compound & case & theory & remark & interaction energy (0.5 Å apart) [eV] & interaction energy (0.6 Å apart) [eV] & interaction energy (0.7 Å apart) [eV] & interaction energy (0.8 Å apart) [eV] & interaction energy (0.9 Å apart) [eV] & interaction energy (1 Å apart) [eV] \\
\hline
an isolated pair of neutral Al and Ag atoms & lowest electronic state found, relative to the separate atoms & scalar-relativistic ωB97M-V & not checked against measurements & 1157.6 & 660.4 & 402.9 & 256.3 & 162.9 & 101.6 \\